Calculated properties

compound & space group & theory & result \\
\hline
rhombohedral ordered Ga$_{0.5}$Al$_{0.5}$ & No. 166 & GGA-PBEsol & density of states within about 0.2 eV of the Fermi level 0.401 states/eV per atom; mean Fermi velocity 14.11 10⁵ m/s; energy relative to the Cmmm structure 8.48 meV/atom \\
hexagonal TiFe$_{6}$Ge$_{6}$ & No. 191 & TPSS & magnetic moment 0.95 μB/atom \\